Simulation summary

- Cu (space group Fm-3m), cleavage through a sheet of As on Cu sites in the (100) plane, 3.92 As per nm² or 1 per 4 primitive cells of the plane, neutral cell, cut between atomic planes 1.79 Å apart: r2SCAN+rVV10 on r2SCAN geometries (remark: not checked against measurements) W_sep(with As) − W_sep(pure) per As atom for rigid cleavage -1.14 eV, maximum traction under rigid separation (estimated at the r2SCAN peak-traction opening) 20.4 GPa, relative shift of the maximum traction from the pure-crystal value, estimated at the opening of maximum traction in r2SCAN -19.1 %
- iridium (space group Fm-3m), decohesion at a (111) layer of arsenic atoms substituting for iridium, 1 As per 4 primitive in-plane unit cells (planar density 3.91 × 10¹⁴ cm⁻²), electrically neutral cell, fracture plane between layers initially 2.22 Å apart: r2SCAN+rVV10 on r2SCAN geometries (remark: not checked against measurements) W_sep(with As) − W_sep(pure) per As atom for rigid cleavage -1.53 eV, maximum traction under rigid separation (estimated at the r2SCAN peak-traction opening) 36.0 GPa, relative shift of the maximum traction from the pure-crystal value, estimated at the opening of maximum traction in r2SCAN -20.2 %